DFT results

Q: What does rev-vdW-DF2 give for Mo(NH3)F4* decomposition to Mo(NH2)F4* + H* over Mo/N-terminated β-Mo2N(001) (remark: this method missed its lab check)?
A: The activation barrier from the adsorbed reactant is 1.03 eV.

Task: estimate the r2SCAN+rVV10 result for polar orthorhombic (Pca21) HfO2 with N on 6.25% of the anion sites and compensating vacancies on 3.12% of the O sites (stress-free, Hf32O58N4 cell) (remark: not checked against measurements).
Answer: mean optical permittivity 4.91

Q: What does r2SCAN+rVV10//rev-vdW-DF2 give for NH2 adsorbed on Ru(0001) with a precoverage of 9.8 NH nm⁻² (1.02 nm² cell) (remark: the same calculation in rev-vdW-DF2 missed its lab check on clean surfaces; the layer rearranges into a higher form than its reference, and a lower one may exist)?
A: The formation energy (against NH3(g) and H2(g)) is -0.07 eV and the change in adsorption energy from the clean surface (positive if weaker) is 0.74 eV.

Q: What does PBEsol on HSE06 geometries give for a titanium dopant on a hafnium site (TiHf) in monoclinic hafnium oxide (P2_1/c) (charge -1, spin 1/2, about C1 symmetry, nucleus: Hf with 7 O at 2.07 to 2.26 Å, 3.42 Å from the atom with the most spin)?
A: The net spin on the atom (in its Voronoi cell) is 0.009 electrons.

Task: estimate the r2SCAN+rVV10//rev-vdW-DF2 result for the reaction HF* → F* + H* on Si/Ti-terminated C54-TiSi2(131) (axes a < b < c) (remark: not checked against measurements).
Answer: reaction energy (each species adsorbed separately) -1.42 eV

Q: What does r2SCAN+rVV10 on rev-vdW-DF2 geometries give for an ordered monolayer of the thiol C10H5F17S (R-SH → RS* + ½ H2, R = 1H,1H,2H,2H-perfluorodecyl) on bare Cu(100) surface (2.25 molecules per nm², 1 per cell) (remark: not checked against measurements)?
A: The work function of the uncoated surface is 4.65 eV.

Q: What does LAK on r2SCAN geometries give for a Ga atom (bonded to 4 O; 3.54 Å from the defect) at an O vacancy (charge +2; the missing O was bonded to 2 Ga and 2 Zn; nearest metals Ga at 2.1 Å, Zn at 2.4 Å, Zn at 2.8 Å, Ga at 3.0 Å and Zn at 3.4 Å) in amorphous Ga-Zn-O with Ga:Zn = 1:2 (remark: such values missed their lab check; a learned potential made the glass; includes a lasting rearrangement of the glass)?
A: The quadrupole coupling C_Q of ⁷¹Ga is 17.9 MHz.

Task: estimate the transition-state theory on ωB97M-V//r2SCAN+rVV10 result for bis(tert-butylimido)bis(dimethylamido)molybdenum adsorbed on amorphous SiO2 with 4.1 OH per nm² (1.45 nm² cell, gas at 10 Pa) (remark: not checked against measurements; one patch of a glass that a learned potential made; the slab has a lower form).
Answer: log10 of the equilibrium fractional coverage by the intact molecule, ignoring reactions (250 °C) -5.4

Task: estimate the r2SCAN+rVV10 with HSE06 band edges result for a zinc dopant on a tungsten site (ZnW) in 2H-tungsten disulfide (P6_3/mmc) (remark: a lower state may be missing).
Answer: lowest stable charge -2 e

Task: estimate the RPBE//rev-vdW-DF2 result for splitting of Mo(PF3)4* into co-products Mo(PF3)3* and PF3* on the (110) face of molybdenum (remark: this method puts whole depositions too far uphill).
Answer: reaction energy (each species adsorbed separately) -0.78 eV

Q: What does r2SCAN-D4//ωB97X-D3(BJ) give for the gas-phase dissociative ionization e⁻ + BMe2(OSiMe3) → BMe(OSiMe3) + CH3⁺ + 2 e⁻ (remark: not checked against measurements)?
A: The thermochemical threshold energy at 0 K is 14.13 eV.

Q: What does r2SCAN give for an In atom (neighbours O at 2.08, 2.12, 2.18 and 2.31 Å; H at 1.80 Å; nearest metal In at 3.17 Å; 1.8 Å from the defect) at an O vacancy holding one H (charge -1; as H on metal; the missing O was bonded to 4 In; nearest metals In at 2.2 Å, In at 2.4 Å, In at 2.5 Å, In at 2.6 Å and In at 2.6 Å) in amorphous phase of In-Ga-Zn-O with 10:1:1 cation stoichiometry (remark: such values missed their lab check, which had only other elements; a learned potential made the glass; it may ionize in a larger cell; metals trap two of the electrons, and in HSE06 such forms are almost never as stable as charge +1)?
A: The quadrupole coupling C_Q of ¹¹⁵In is -216 MHz and the field-gradient asymmetry η is 0.16.

Q: What does detailed balance with unit sticking on RPBE//rev-vdW-DF2 give for Ru(CO)4 adsorbate on RuAl(100), Al-terminated (remark: the same calculation in rev-vdW-DF2 missed its lab check on binding energies)?
A: The log10 of the desorption rate constant in s⁻¹ (200 °C) is -2.8, the log10 of the desorption rate constant in s⁻¹ (300 °C) is 0.7 and the log10 of the desorption rate constant in s⁻¹ (400 °C) is 3.1.

Q: What does optB88-vdW//rev-vdW-DF2 give for Al(N(CH3)2)F2* → Al(N(CH3)2)F* + F* on the Al-terminated γ-TiAl(110) surface (remark: this method puts whole depositions too far uphill)?
A: The reaction energy (each species adsorbed separately) is 0.53 eV.

Task: estimate the HSE06 result for vacant O site near the boundary between non-crystalline Al2O3 and non-crystalline In3GaZn2O8 (2.1 Å into the amorphous Al2O3 from interface 2, at a site bonded to 2 Al, Fermi level at the VBM of amorphous In3GaZn2O8, against O2 molecules) (remark: one site in one model; not checked against measurements).
Answer: formation energy (charge +1) 3.29 eV and formation energy (charge 0) 5.71 eV

Q: What does HSE06 give for Pca2₁ ZrO2 with 6.25% Sr on cation sites and compensating vacancies on 3.12% of O sites, dopants filling adjacent cation planes perpendicular to the b axis in turn (stress-free, Zr30Sr2O62 cell) (remark: not checked against measurements)?
A: The mean optical permittivity is 4.55.

Task: estimate the DD-RSH-CAM result for a zinc interstitial (Zn_i) in zinc-blende aluminum arsenide (F-43m).
Answer: distance from the Zn atom to its nearest neighbour, As (charge +2) 2.49 Å, distance from the Zn atom to its nearest neighbour, Al (charge +1) 2.60 Å and distance from the Zn atom to its nearest neighbour, Al (charge 0) 2.56 Å

Q: What does rev-vdW-DF2 give for an adlayer of CH2CHCH2 on Ni-terminated δ-Ni2Si(100) (axes b < a < c) (1.05 nm² cell)?
A: The work function (3.8 per nm²) is 4.19 eV, the mean Bader charge per adsorbate (3.8 per nm²) is -0.27 e, the work function (4.8 per nm²) is 4.02 eV, the mean Bader charge per adsorbate (4.8 per nm²) is -0.33 e, the work function (5.7 per nm²) is 3.77 eV and the mean Bader charge per adsorbate (5.7 per nm²) is -0.39 e.

Q: What does LAK on r2SCAN geometries give for an O atom (neighbours Zn at 2.06 Å (which has 4 O), In at 2.11 Å (5 O), In at 2.12 Å (5 O), In at 2.40 Å (6 O); 3.09 Å from the defect) at an O vacancy (charge +1; the missing O was bonded to 3 In and 1 Zn; nearest metals In at 2.1 Å, Zn at 2.2 Å, In at 2.3 Å, In at 2.5 Å and Ga at 3.3 Å) in amorphous phase of In-Ga-Zn-O with 2:1:1 cation stoichiometry (remark: a learned potential made the glass; it may ionize in a larger cell; this form is never the stable one in HSE06)?
A: The net s spin on the atom (in its PAW sphere) is 0.006 electrons and the net p spin on the atom (in its PAW sphere) is 0.042 electrons.

Q: What does r2SCAN-D4//PBE0-D3(BJ) give for gaseous RhF4?
A: The energy of the broken-symmetry doublet relative to the quartet is 56.2 kJ/mol.

Task: estimate the r2SCAN-D4/SMD//B3LYP-D4 result for the aqueous cleavage of the B-N bond of B(OH)2-NHBH2 (a cluster model of boron nitride) by HF (3 further explicit waters, etchant at 1 mol/L, associative path) (remark: this method missed its lab check; in ωB97M-V/SMD it lies below a neighboring minimum, so is no barrier from that side).
Answer: Gibbs energy of the third transition state relative to the separated reactants (B-N breaks, 25 °C) 40.7 kJ/mol

Q: What does HSEsol give for a vacancy of Al in alpha-Al2O3 (R-3c) (in its lowest form at each charge) (remark: not checked against measurements)?
A: The transition level above valence band (-1/-2) is 1.61 eV, the pressure coefficient of the transition level's height above the valence band (-1/-2) is 3 meV/GPa and the pressure coefficient of the transition level's depth below the conduction band (-1/-2) is 47 meV/GPa.

Q: What does PBEsol + Boltzmann transport give for Ni2B (I4/mcm) (remark: the same calculation in r2SCAN missed its lab check)?
A: The electron mean free path at 295 K, as ρλ over the phonon-limited resistivity (along a) is 9.74 nm, the electron mean free path at 295 K, as ρλ over the phonon-limited resistivity (along c) is 9.76 nm, the current-weighted electron mean free path at 295 K (along a) is 11.2 nm and the current-weighted electron mean free path at 295 K (along c) is 11.3 nm.

Q: What does transition-state theory with Eckart tunneling on CCSD(T)//ωB97X-D3(BJ) give for the reaction of ZrF4 with CH3OH to form Zr(CH3O)F3 and HF in the gas phase (remark: the same calculation in ωB97M-V missed its lab check on rates; overstated, as the saddle lies below the reactants; its basis overbinds saddles with such heavy atoms, so the barrier is probably too low)?
A: The log10 of the rate constant in cm³ molecule⁻¹ s⁻¹ (100 °C, high-pressure limit) is -12.9, the log10 of the rate constant in cm³ molecule⁻¹ s⁻¹ (200 °C, high-pressure limit) is -13.0, the log10 of the rate constant in cm³ molecule⁻¹ s⁻¹ (300 °C, high-pressure limit) is -13.1 and the log10 of the rate constant in cm³ molecule⁻¹ s⁻¹ (400 °C, high-pressure limit) is -13.2.